Calculated properties

According to GGA-PBEsol, the Hf-Ti-Ga compound HfTi$_2$Ga (No. 123) has a DOS near E$_F$ (about ±0.2 eV) of 0.889 states/eV per atom, an arithmetic mean of the Voigt and Reuss shear moduli of 66.64 GPa, a polycrystalline Young's modulus (Hill) of 169.2 GPa, a second-order elastic constant C$_{11}$ of 183.3 GPa, a second-order elastic constant C$_{12}$ of 97.91 GPa and a second-order elastic constant C$_{13}$ of 90.44 GPa.
According to SCAN+rVV10, the Mg-Pt-Zn compound Mg$_2$PtZn (No. 225) has a DOS near E$_F$ (about ±0.2 eV) of 0.271 states/eV per atom and an average v$_F$ of 11.58 10⁵ m/s.
According to GGA-PBEsol, HfTiB4 (Pmmm) has a DOS near E$_F$ (about ±0.2 eV) of 0.120 states/eV per atom, an arithmetic mean of the Voigt and Reuss shear moduli of 258.2 GPa, a polycrystalline Young's modulus (Hill) of 582.6 GPa, a free-carrier plasma energy averaged over all directions of 3.956 eV, a (ρλ)_avg over directions of 22.92 10⁻¹⁶ Ω m² and an isotropic Poisson ratio (VRH) of 0.128.
According to MS1, Mo6RhNi (Pm-3) has a DOS near E$_F$ (about ±0.2 eV) of 1.189 states/eV per atom.
According to HISS, tungsten arsenide (W$_3$As$_4$) (No. 139) has a DOS near E$_F$ (about ±0.2 eV) of 0.495 states/eV per atom.
According to HSE06, WPt2 (Immm) (at 12 GPa) has a DOS near E$_F$ (about ±0.2 eV) of 0.421 states/eV per atom and an average v$_F$ of 7.043 10⁵ m/s.
According to LDA, zirconium platinum germanide (ZrPtGe) (No. 189) has a DOS near E$_F$ (about ±0.2 eV) of 0.424 states/eV per atom.
At the LDA level, SnGeP$_2$ (No. 122) shows a DOS near E$_F$ (about ±0.2 eV) of 0.256 states/eV per atom.
At the HSE06 level, Al$_3$N$_2$P (No. 156) shows a DOS near E$_F$ (about ±0.2 eV) of 0.046 states/eV per atom, an arithmetic mean of the Voigt and Reuss shear moduli of 76.39 GPa, a polycrystalline Young's modulus (Hill) of 194.3 GPa, a second-order elastic constant C$_{11}$ of 248.0 GPa, a second-order elastic constant C$_{12}$ of 71.46 GPa and a second-order elastic constant C$_{13}$ of 76.63 GPa.
According to LDA, Hf3VCN3 (Pmmm) (on the lattice of Hf3TiCN3) (remark: doubtful) has a DOS near E$_F$ (about ±0.2 eV) of 0.450 states/eV per atom and a maximum atom-resolved spin moment of 1.160 μB.
According to MS0, the Pt-Ag compound Pt$_5$Ag$_3$ (No. 166) has a DOS near E$_F$ (about ±0.2 eV) of 0.681 states/eV per atom.
According to GGA-PBEsol, the Ca-Y-Cu-Ga compound CaYCuGa (No. 216) has a DOS near E$_F$ (about ±0.2 eV) of 0.596 states/eV per atom, an average v$_F$ of 4.673 10⁵ m/s, an arithmetic mean of the Voigt and Reuss shear moduli of 31.34 GPa, a polycrystalline Young's modulus (Hill) of 80.06 GPa, a second-order elastic constant C$_{11}$ of 85.02 GPa and a second-order elastic constant C$_{12}$ of 47.42 GPa.
According to r2SCAN+SOC, the Mg-Pd-Ga compound MgPd$_2$Ga (No. 63) has a DOS near E$_F$ (about ±0.2 eV) of 0.368 states/eV per atom.
According to HSE03, the Ba-Sr-Pt-Ga compound BaSrPtGa (No. 160) (at 2 GPa) has a DOS near E$_F$ (about ±0.2 eV) of 0.840 states/eV per atom and an average v$_F$ of 3.738 10⁵ m/s.
At the r²SCAN level, NaZnBi (P63mc) shows a DOS near E$_F$ (about ±0.2 eV) of 0.025 states/eV per atom.
At the GGA-PBEsol level, rhenium cobalt germanide (ReCoGe) (No. 194) shows a DOS near E$_F$ (about ±0.2 eV) of 1.300 states/eV per atom.
At the GGA-PBEsol level, titanium aluminum carbide (Ti$_2$AlC) (No. 166) shows a DOS near E$_F$ (about ±0.2 eV) of 0.367 states/eV per atom, an average v$_F$ of 4.011 10⁵ m/s, a free-carrier plasma energy averaged over all directions of 3.583 eV, a Drude plasma frequency for light polarized in the basal plane of 4.149 eV, a c-axis Drude plasma frequency of 2.023 eV and a (ρλ)_avg over directions of 17.41 10⁻¹⁶ Ω m².
At the GGA-PBEsol level, the Ru-Ni compound Ru$_2$Ni (No. 164) shows a DOS near E$_F$ (about ±0.2 eV) of 1.392 states/eV per atom, an average v$_F$ of 3.640 10⁵ m/s, an arithmetic mean of the Voigt and Reuss shear moduli of 144.3 GPa, a polycrystalline Young's modulus (Hill) of 371.2 GPa, a second-order elastic constant C$_{11}$ of 525.5 GPa and a second-order elastic constant C$_{12}$ of 219.6 GPa.
At the rMS-RPBEl level, Si$_7$C (No. 115) (at 5 GPa) shows a DOS near E$_F$ (about ±0.2 eV) of 0.036 states/eV per atom.
According to mBEEF, the Sc-Co-Ir compound Sc$_2$Co$_3$Ir (No. 166) has a DOS near E$_F$ (about ±0.2 eV) of 1.016 states/eV per atom.
According to SOGGA, the Y-Ti-In-Ga compound YTiInGa (No. 216) (remark: not the ground state) has a DOS near E$_F$ (about ±0.2 eV) of 1.069 states/eV per atom, an average v$_F$ of 2.349 10⁵ m/s, a spin polarization near E$_F$ of 52.96 % and a maximum atom-resolved spin moment of 0.668 μB.
At the HSE06 level, Cu2IrHg (P4/mmm) (on the lattice of Cu2IrZn) shows a DOS near E$_F$ (about ±0.2 eV) of 0.347 states/eV per atom and an average v$_F$ of 6.625 10⁵ m/s.
At the WC level, AuBiOSe (No. 67) (on the lattice of AuBiOS) shows a DOS near E$_F$ (about ±0.2 eV) of 0.044 states/eV per atom.
According to mBEEF, Ga$_2$Al$_2$N$_3$Sb (No. 35) has a DOS near E$_F$ (about ±0.2 eV) of 0.325 states/eV per atom.